DFT results

We ran HSE06+SOC on conduction electrons in monoclinic YScGe2O7 (C2) and found that its thermopower S with 1e+18 carriers/cm³ at 900 K is -541 μV/K, its thermopower S with 1e+19 carriers/cm³ at 900 K is -344 μV/K and its thermopower S with 1e+20 carriers/cm³ at 900 K is -162 μV/K.
When mobile holes (h⁺) in triclinic K4PdP2S8 (P-1) is calculated with HSE06+SOC, the thermopower S with 1e+18 carriers/cm³ at 900 K is 790 μV/K, the thermopower S with 1e+19 carriers/cm³ at 900 K is 592 μV/K, the thermopower S with 1e+20 carriers/cm³ at 900 K is 394 μV/K and the thermopower S with 1e+21 carriers/cm³ at 900 K is 199 μV/K.